First-principles data

| formula | theory | remark | log10(kd/s⁻¹) for desorption at 200 °C | log10(kd/s⁻¹) for desorption at 300 °C | log10(kd/s⁻¹) for desorption at 400 °C |
|---|---|---|---|---|---|
| CH2CHOH/Pt(111) adsorption system | detailed balance with unit sticking on optB88-vdW//rev-vdW-DF2 | the same calculation in rev-vdW-DF2 missed its lab check on binding energies | 2.3 | 4.9 | 6.7 |
| Al(C2H5)Cl2/Al3Sc(111) with mixed Al/Sc termination | detailed balance with unit sticking on rev-vdW-DF2 | this method missed its lab check on binding energies | -1.4 | 1.8 | 4.1 |